{"formula": "MoTe2", "sg": "P21/m", "xc": "r2SCAN+rVV10, from the Fermi surface", "average plasma frequency [eV]": 0.98}
{"formula": "CaSc3Zn8", "sg": "Pmmm, orthorhombic", "xc": "r2SCAN+rVV10, from the Fermi surface", "average plasma frequency [eV]": 4.51}
{"formula": "PdV2S6", "sg": "C2/m, monoclinic", "xc": "r2SCAN+rVV10, from the Fermi surface", "average plasma frequency [eV]": 2.10}
{"formula": "ZrNi4P2", "sg": "P42/mnm, tetragonal", "xc": "r2SCAN, from the Fermi surface", "average plasma frequency [eV]": 3.34}
{"formula": "YBCO (Ba2YCu3O7)", "xc": "PBEsol, from the Fermi surface", "average plasma frequency [eV]": 3.21, "lab value": "plasma energy 3.1 eV (300 K, optical reflectance and EELS)"}
{"formula": "h-ZrRuP", "xc": "r2SCAN+rVV10, from the Fermi surface", "average plasma frequency [eV]": 2.95}
{"formula": "ScReGe2", "sg": "Pbam, orthorhombic", "xc": "r2SCAN, from the Fermi surface", "average plasma frequency [eV]": 1.87}
{"formula": "Lu2Y3Si3", "sg": "P63/mcm", "xc": "r2SCAN, from the Fermi surface", "average plasma frequency [eV]": 1.97}
{"formula": "PdH", "sg": "P63/mmc", "xc": "r2SCAN+rVV10, from the Fermi surface", "average plasma frequency [eV]": 6.73}
{"formula": "PbSc2Zr2O6", "sg": "I4/mmm", "xc": "r2SCAN, from the Fermi surface", "average plasma frequency [eV]": 4.05}
{"formula": "TlTa2Te4", "sg": "R-3m, rhombohedral", "xc": "r2SCAN+rVV10, from the Fermi surface", "average plasma frequency [eV]": 2.58}
{"formula": "TaRu2B2", "sg": "P31, trigonal", "xc": "r2SCAN, from the Fermi surface", "average plasma frequency [eV]": 1.81}